DFT results

compound	case	theory	remark	result
F⁻-induced Sc–N bond scission in the ScN model cluster ScCl₂(H₂O)-NHSc(OH)₂(H₂O) in water	1 M etchant, 3 more waters treated explicitly, bond from the metal to the incoming group forms first	PBE0-D3(BJ)/SMD//B3LYP-D4	this method missed its lab check; includes the metal's uptake of water; the metal may hold too few waters; forms with a further bridge, which can be much lower, were left out	ΔG(separated reactants → reactant complex) at 25 °C -68.2 kJ/mol; G_rel of the 1st TS (forming Sc–F bond, 25 °C, zero at separated reactants) -36.4 kJ/mol; relative free energy of the pre-cleavage intermediate carrying a new non-aqua ligand on the metal (25 °C, sum of isolated reactants set to zero) -89.9 kJ/mol; Gibbs free energy of TS2 (Sc–N bond cleavage with H transfer) relative to the separated reactants at 25 °C -35.1 kJ/mol; free energy of the product complex with respect to the isolated reactants at 25 °C -149.4 kJ/mol
aqueous cleavage of the Si-O bond of Si(CH₂CH₂CF₃)(CH₃)₂-OSiH₃ (a cluster model of a silylated oxide or low-k film) by H₃PO₄	explicit solvation by 3 extra waters, 1 molar etchant, direct channel, not via an adduct	PBE0-D3(BJ)/SMD//B3LYP-D4	this method missed its lab check	ΔG(separated reactants → reactant complex) at 25 °C 21.3 kJ/mol; G(TS) − G(separated reactants) at 25 °C for forming Si-O, breaking Si-O and transferring 3 H 105.8 kJ/mol; free energy of the product complex with respect to the isolated reactants at 25 °C 13.5 kJ/mol
the aqueous cleavage of the Si-H bond of Si(SiH3)(OH)2-H (a cluster model of silicon) by OH⁻ with N(CH3)4⁺	3 further explicit waters, etchant at 1 mol/L, its parts already together, associative path	ωB97M-V/C-PCM//B3LYP-D4	this method missed its lab check	ΔG(separated reactants → reactant complex) at 25 °C -24.2 kJ/mol; ΔG(INT) vs. separated reactants (adduct, 25 °C) -11.3 kJ/mol; Gibbs free energy of TS2 (Si–H bond cleavage with H transfer) relative to the separated reactants at 25 °C 19.7 kJ/mol; free energy of the product complex with respect to the isolated reactants at 25 °C -117.3 kJ/mol
aqueous-phase hydrolysis of the Hf-O linkage by water in the Hf(OH)₃-OHf(OH)₃ cluster representing HfO₂	model with 6 extra explicit waters, bond hydrolysis in pure water	PBE0-D3(BJ)/SMD//B3LYP-D4	this method missed its lab check; includes the metal's uptake of water; the metal may hold too few waters; forms with a further bridge, which can be much lower, were left out	ΔG(separated reactants → reactant complex) at 25 °C -99.8 kJ/mol; relative Gibbs free energy of the Hf–O cleavage TS at 25 °C (separated reactants = 0) -48.3 kJ/mol; free energy of the product complex with respect to the isolated reactants at 25 °C -77.8 kJ/mol
the aqueous cleavage of the Ti-O bond of Ti(OH)3-OTi(OH)3 (a cluster model of TiO2) by acid hydrolysis with H3O⁺	4 further explicit waters, etchant at 1 mol/L, hydrolysis	r²SCAN-D4/SMD//B3LYP-D4	this method missed its lab check; includes the metal's uptake of water; the metal may hold too few waters; forms with a further bridge, which can be much lower, were left out	ΔG(separated reactants → reactant complex) at 25 °C -31.4 kJ/mol; relative Gibbs free energy of the Ti–O cleavage TS at 25 °C (separated reactants = 0) 23.7 kJ/mol; free energy of the product complex with respect to the isolated reactants at 25 °C 8.9 kJ/mol
the aqueous cleavage of the Ti-N bond of TiF3-NH2 (a cluster model of the oxidised surface of a nitride of Ti) by H3PO4	3 further explicit waters, etchant at 1 mol/L, a path on which the metal first binds the new group	LC-ωPBE-D3(BJ)/SMD//B3LYP-D4	this method missed its lab check; includes the metal's uptake of water; the metal may hold too few waters	ΔG(separated reactants → reactant complex) at 25 °C -93.5 kJ/mol; G_rel of the 1st TS (forming Ti–O bond, 25 °C, zero at separated reactants) -68.4 kJ/mol; ΔG for forming the first intermediate, with the bond unbroken and a new non-water ligand on the metal, from the separate reactants at 25 °C -82.6 kJ/mol; Gibbs free energy of the second transition state (H transfer) relative to the separated reactants at 25 °C -70.5 kJ/mol; Gibbs free energy of the second intermediate (bond intact, new non-water ligand on the metal) relative to the separated reactants at 25 °C -116.5 kJ/mol; Gibbs free energy of TS3 (Ti-N bond cleavage and H transfer) relative to the separated reactants at 25 °C -65.9 kJ/mol
the aqueous cleavage of the Si-O bond of Si(OH)3-OC(O)CH3 (a cluster model of deposited SiO2) by F⁻	3 further explicit waters, etchant at 1 mol/L, associative path	LC-ωPBE-D3(BJ)/SMD//B3LYP-D4	this method missed its lab check	ΔG(separated reactants → reactant complex) at 25 °C 11.0 kJ/mol; G_rel of the 1st TS (forming Si–F bond, 25 °C, zero at separated reactants) 35.7 kJ/mol; ΔG(INT) vs. separated reactants (adduct, 25 °C) -0.2 kJ/mol; Gibbs free energy of TS2 (Si–O bond cleavage) relative to the separated reactants at 25 °C 6.2 kJ/mol; free energy of the product complex with respect to the isolated reactants at 25 °C -14.5 kJ/mol
aqueous cleavage of the Si-H bond of SiH2(NH2)-H (a cluster model of hydrogen-rich nitride or polysilazane) by water	extra explicit H2O: 3, medium: pure water, mechanism: associative	r²SCAN-D4/SMD//B3LYP-D4	this method missed its lab check	ΔG(separated reactants → reactant complex) at 25 °C 11.5 kJ/mol; Gibbs activation energy ΔG‡ of TS1 measured from the separate reactants (4 H transfers with formation of the Si-O bond, 25 °C) 53.6 kJ/mol; ΔG(INT) vs. separated reactants (adduct, 25 °C) -15.6 kJ/mol; ΔG(separated reactants → TS2) at 25 °C (2 H transfers with Si–H bond breaking) 62.9 kJ/mol; free energy of the product complex with respect to the isolated reactants at 25 °C -99.0 kJ/mol
aqueous-phase silicon–nitrogen bond hydrolysis assisted by NH₃ in silicon nitride modeled as the Si(NHSiH₃)(OH)₂-NHSiH₃ cluster	associative attack at 1 molar etchant, with 3 more water molecules included explicitly	ωB97M-V/SMD//B3LYP-D4	this method missed its lab check	ΔG(separated reactants → reactant complex) at 25 °C 21.5 kJ/mol; G_rel of the Si–O bond-forming, H-transfer transition state TS1 (25 °C, zero at separated reactants) 54.8 kJ/mol; Gibbs free energy at 25 °C of adduct intermediate Int1 referenced to the infinitely separated reactants 53.4 kJ/mol; Gibbs free energy of the second transition state (H transfer) relative to the separated reactants at 25 °C 68.5 kJ/mol; free energy of intermediate 2 (an adduct) with respect to the isolated reactants at 25 °C 32.8 kJ/mol; free energy of the product complex with respect to the isolated reactants at 25 °C -9.5 kJ/mol
the aqueous cleavage of the Si-C bond of Si(CH3)(OH)2-CH3 (a cluster model of a low-k organosilicate) by acid hydrolysis with H3O⁺	3 further explicit waters, etchant at 1 mol/L, dissociative path	ωB97M-V/C-PCM//B3LYP-D4	this method missed its lab check; probably too high, as the hydronium must stay beside the bond	ΔG(separated reactants → reactant complex) at 25 °C 25.2 kJ/mol; Gibbs energy of the first transition state relative to the separated reactants (Si-C breaks and H transfer, 25 °C) 158.2 kJ/mol; relative Gibbs free energy of the intermediate at 25 °C (bond broken and not replaced, separated reactants = 0) 101.4 kJ/mol; free energy of the product complex with respect to the isolated reactants at 25 °C -49.7 kJ/mol
Zr–O bond cleavage in the zirconium silicate cluster model Zr(OSiH₃)₂(OH)–OSiH₃ by HF with H₃O⁺ in aqueous solution	extra explicit H2O: 3, etchant: 1 mol/L, preassociated, pathway: metal binds incoming ligand first	PBE0-D3(BJ)/SMD//B3LYP-D4	this method missed its lab check; includes the metal's uptake of water; the metal may hold too few waters; forms with a further bridge, which can be much lower, were left out	ΔG(separated reactants → reactant complex) at 25 °C -47.7 kJ/mol; G_rel of the 1st TS (forming Zr–F bond, 25 °C, zero at separated reactants) -8.8 kJ/mol; ΔG for forming the first intermediate, with the bond unbroken and a new non-water ligand on the metal, from the separate reactants at 25 °C -14.9 kJ/mol; ΔG‡ of TS2 (2 H transfers) measured from the separated reactants at 25 °C -9.2 kJ/mol; Gibbs free energy of the second intermediate (bond intact, new non-water ligand on the metal) relative to the separated reactants at 25 °C -63.3 kJ/mol; free energy of intermediate 3 with respect to the isolated reactants at 25 °C (bond not yet cleaved, metal bearing a new group other than water) -61.2 kJ/mol
wet-etch step in which aqueous HF₂⁻ breaks the Ga-N bond of the GaN cluster model GaF₂(H₂O)-NHGa(OH)₂(H₂O)	1 M etchant, 3 more waters treated explicitly, bond from the metal to the incoming group forms first	PBE0-D3(BJ)/SMD//B3LYP-D4	this method missed its lab check; includes the metal's uptake of water; the metal may hold too few waters; forms with a further bridge, which can be much lower, were left out	ΔG(separated reactants → reactant complex) at 25 °C -14.2 kJ/mol; G_rel of the 1st TS (forming Ga–F bond, 25 °C, zero at separated reactants) 14.4 kJ/mol; ΔG for forming the first intermediate, with the bond unbroken and a new non-water ligand on the metal, from the separate reactants at 25 °C -5.6 kJ/mol; relative free energy of TS2 at 25 °C (Ga-F bond formation, separated reactants taken as zero) 4.0 kJ/mol; Gibbs free energy of the second intermediate (bond intact, new non-water ligand on the metal) relative to the separated reactants at 25 °C -33.7 kJ/mol; free energy of the product complex with respect to the isolated reactants at 25 °C -27.8 kJ/mol
scission by aqueous OH⁻ of the Ti–N bond in a TiF₃-NHTi(OH)₃ cluster modeling the oxidized surface of titanium nitride	explicit solvation by 3 extra waters, 1 molar etchant, hydrolytic mechanism	ωB97M-V/C-PCM//B3LYP-D4	this method missed its lab check; includes the metal's uptake of water; the metal may hold too few waters; forms with a further bridge, which can be much lower, were left out	ΔG(separated reactants → reactant complex) at 25 °C -157.3 kJ/mol; free energy of the product complex with respect to the isolated reactants at 25 °C -206.5 kJ/mol
aqueous hydrolysis of the Si–O bond in the Al silicate model cluster SiF₃-OAl(OH)₂(H₂O) with the assistance of H₃PO₄	associative attack at 1 molar etchant, with 3 more water molecules included explicitly	LC-ωPBE-D3(BJ)/SMD//B3LYP-D4	this method missed its lab check; includes the metal's uptake of water; the metal may hold too few waters; forms with a further bridge, which can be much lower, were left out	ΔG(separated reactants → reactant complex) at 25 °C -39.1 kJ/mol; G_rel of the Si–O bond-forming, H-transfer transition state TS1 (25 °C, zero at separated reactants) -6.0 kJ/mol; Gibbs free energy at 25 °C of adduct intermediate Int1 referenced to the infinitely separated reactants -34.1 kJ/mol; ΔG‡ of TS2 (Si–O bond making with H transfer, 25 °C) measured from the separated reactants 7.2 kJ/mol; free energy of intermediate 2 (an adduct) with respect to the isolated reactants at 25 °C -31.9 kJ/mol; Gibbs free energy of the third intermediate (adduct) relative to the separated reactants at 25 °C -29.5 kJ/mol
Si–N bond cleavage in water of the SiRN model cluster Si(SiH₃)₂(NH₂)–NHSiH₃ by HF₂⁻	associative attack at 1 molar etchant, with 3 more water molecules included explicitly	ωB97M-V/C-PCM//B3LYP-D4	this method missed its lab check	ΔG(separated reactants → reactant complex) at 25 °C 43.8 kJ/mol; Gibbs free energy at 25 °C of adduct intermediate Int1 referenced to the infinitely separated reactants -10.7 kJ/mol; relative free energy of TS2 at 25 °C (Si-F bond formation, separated reactants taken as zero) 35.2 kJ/mol; free energy of intermediate 2 (an adduct) with respect to the isolated reactants at 25 °C 3.4 kJ/mol; Gibbs free energy of the third intermediate (adduct) relative to the separated reactants at 25 °C 16.3 kJ/mol; Gibbs free energy of the fourth transition state (H transfer) relative to the separated reactants at 25 °C 31.1 kJ/mol